First-principles data

SnTiPb$_2$O$_6$ (space group No. 123) / r2SCANh / calculated bandgap: 2.88 eV